{"compound": "monoclinic hafnium oxide", "space_group": "P2₁/c", "system": "lanthanum–tungsten defect pair (La_Hf–W_Hf), charge 0, spin 1/2, about C1 symmetry, nucleus: Hf with 7 O at 2.04 to 2.39 Å, 3.47 Å from the atom with the most spin", "method": "hybrid DFT (HSE06)", "remark": "hardly checked against measurements for such a metal; the isotropic part lacks core polarization", "hafnium-177 hyperfine interaction tensor eigenvalue closest to zero [MHz]": 6.16, "¹⁷⁷Hf principal hyperfine coupling constant (middle by magnitude) [MHz]": 6.69, "¹⁷⁷Hf A-tensor eigenvalue of largest magnitude [MHz]": 8.37}